[LDA on r²SCAN geometries] InN (space group P63mc), I1 stacking fault on (0001), under 3% tensile strain along the plane's normal, counting the work against that constant stress: step in an electron's potential energy across the fault (going towards the cation face) = -0.062 eV
[HSE06 (relaxed in HSE06) + transition-state theory with r²SCAN prefactors] V_O in a-Ga-Zn-O (Ga:Zn = 5:1), S4 (174-atom structural model) (remark: a learned potential made the glass; not checked against measurements): log10 of the defect's diffusivity in cm²/s (charge +2, at 100 °C) = -20.7, log10 of the defect's diffusivity in cm²/s (charge +2, at 200 °C) = -16.7, log10 of the defect's diffusivity in cm²/s (charge +2, at 300 °C) = -14.0, log10 of the defect's diffusivity in cm²/s (charge +2, at 400 °C) = -12.1
[HSE06 ΔSCF on r²SCAN geometries] In-Ga-Zn oxide (amorphous, 1:1:2 metal atomic ratio), nearest metal to an H on metal at an O vacancy holding one H (charge -1; with two electrons trapped on metals) (remark: not checked against measurements; a learned potential made the glass; most sites may ionize in a larger cell; some sites include a lasting rearrangement of the glass; most sites are probably less stable than at charge +1): scatter (1σ) of the core-level Ga 2p binding-energy shift (over 5 sites where that is Ga) = 0.29 eV
[LAK on r²SCAN geometries] amorphous In-Ga-Zn oxide (In:Ga:Zn = 1:2:1), In atom (neighbours O at 2.09, 2.12, 2.16, 2.18, 2.19 and 2.21 Å; nearest metal Ga at 2.92 Å; 3.28 Å from the defect) at interstitial H (charge 0; as H on metal; nearest metals Zn at 1.8 Å, Ga at 2.2 Å, In at 3.2 Å, In at 3.3 Å and Ga at 3.3 Å) (remark: a learned potential made the glass; the structure isn't a minimum in HSE06; the isotropic part lacks core polarization; this form is never the stable one in HSE06): isotropic ¹¹⁵In hyperfine coupling = -40.8 MHz, principal ¹¹⁵In hyperfine value (smallest in size) = -39.2 MHz, principal ¹¹⁵In hyperfine value (middle in size) = -40.6 MHz, principal ¹¹⁵In hyperfine value (largest in size) = -42.7 MHz
[r²SCAN] monoclinic zirconium oxide, chlorine at the oxygen position (Cl_{O}), most stable geometry for each charge state (remark: the supercell may bias an open shell's anisotropy; not checked against measurements): lowest principal value of the elastic dipole (positive if it expands the crystal) (charge 0) = 0.7 eV, middle principal value of the elastic dipole (positive if it expands the crystal) (charge 0) = 5.7 eV, highest principal value of the elastic dipole (positive if it expands the crystal) (charge 0) = 20.0 eV
[HSE06 on r²SCAN+rVV10 geometries] Er-doped anatase TiO2 with 2 Er substituting for Ti and 1 oxygen vacancy per 16 formula units, lowest in energy of the arrangements tried, cell shape and volume relaxed, space group P1 (remark: not checked against measurements; the anatase cell is probably only metastable; 4f levels left out): calculated band gap = 3.81 eV
[PW6B95-D3(BJ)//ωB97X-D3(BJ)] gas-phase reaction Si(CH3)3(N(CH3)2) + SiF(OH)(OSiH3)2 → Si(CH3)3(OSiF(OSiH3)2) + HN(CH3)2, second reactant: a molecular model of a silanol beside a fluoride; surface modeled: silica (remark: not checked against measurements): activation enthalpy at 298 K (from separated reactants, singlet path) = 15.6 kJ/mol
[r²SCAN+rVV10] single Ru atom on freestanding 1T-TiS2 monolayer with two S vacancies at nearest sites on opposite faces, adsorbed state, relaxed (remark: this method missed its lab check): distance from the sheet's mid-plane = 1.56 Å